Calculated properties

Formula; Symmetry; Functional; Remark; Energy of mixing from BaCu2Te2 and BaCu2Se2 in the Pnma structure [meV/atom]
Ba4Cu8TeSe7; Pm; HSE06; doubtful: it includes the strain energy of another functional's geometry; 14.47